{"compound": "wurtzite AlN", "space_group": "P63mc", "system": "Ge on Al's site next to a vacancy of N", "method": "HSE06 hybrid DFT", "remark": "Ge_Al–v_N(-4) may not be converged", "magnetic moment (q = -4) [Bohr magnetons]": 0}
{"compound": "barium strontium oxide (BaSr2O3)", "space_group": "P-3m1", "system": "vacancy on the barium sublattice", "method": "HSE06 hybrid DFT", "remark": "further charges may be stable", "trap level Et − Ev (0/-2) [eV]": 0.81, "trap depth Ec − Et (0/-2) [eV]": 3.35}
{"compound": "intermetallic Ca5Pt4Au", "space_group": "P4/mmm", "system": "(100)-oriented surface, outermost layer 4 Pt (out of Pt4Au), subsurface 5 Ca and, on the other side, outermost layer Au (out of Pt4Au), subsurface 5 Ca", "method": "r2SCAN meta-GGA", "mean E_surf [J/m^2]": 1.48, "average tensile surface stress (τ11 + τ22)/2 [N/m]": -0.9}
{"compound": "beta-Gd2B4O9", "system": "(100)-oriented surface, outermost layer O, subsurface half a layer of B, O, Gd, O and 3 O, from the bulk band edges", "method": "r2SCAN meta-GGA", "IP [eV]": 6.5}
{"compound": "Cu2BeGeS4", "space_group": "I-42m", "system": "(001)-oriented surface, outermost layer half a layer of Cu, subsurface 2 S", "method": "r2SCAN meta-GGA", "specific surface energy [J/m^2]": 0.7}
{"compound": "CdIn4As4Se", "space_group": "R3m", "system": "vacancy on the indium sublattice, on the 3a site, fractional coordinates 0, 0, 0.6", "method": "r2SCAN+rVV10 with HSE06 band edges", "remark": "further charges may be stable", "unpaired electron number in the q = -2 state": 1}
{"compound": "intermetallic Au4Ga3", "space_group": "I4/mmm", "system": "(110)-oriented surface, outermost layer Au4Ga3, subsurface Au4Ga3", "method": "r2SCAN meta-GGA", "workfunction [eV]": 4.7}
{"compound": "intermetallic Nb4Mo3Ru", "space_group": "Pmmm", "system": "(010)-oriented surface, outermost layer Nb2Mo2, subsurface Nb2MoRu and, on the other side, outermost layer Nb2MoRu, subsurface Nb2Mo2", "method": "r2SCAN meta-GGA", "mean E_surf [J/m^2]": 2.75, "average tensile surface stress (τ11 + τ22)/2 [N/m]": 3.1}